DFT results

delta-AuSn (P63/mmc), +1% isotropic strain within the (10-10) plane | DFT-PBEsol (remark: doubtful) | E(ε) − E(0): 0.800 meV/atom
ordered Cd0.5Zn0.5S0.5Se0.5 (Pmm2), +1% isotropic strain within the (010) plane | SevenNet-l3i5 (machine-learned potential) | E(ε) − E(0): 1.345 meV/atom | average in-plane normal stress (+ tensile, − compressive): 0.866 GPa
NbVO4 (Cmmm), +1.5% uniaxial strain along [001] | MACE-MPA-0 (machine-learned potential) | E(ε) − E(0): 2.028 meV/atom | axial stress under uniaxial loading (tensile positive): 3.724 GPa
ordered W0.25Mo0.75O3, 2D sheet, uniaxial strain ε_yy = +1%, y in-plane and ⊥ shortest lattice vector | DFT-PBEsol | E(ε) − E(0): 0.757 meV/atom | 2D uniaxial stress σ (positive in tension): 1.929 N/m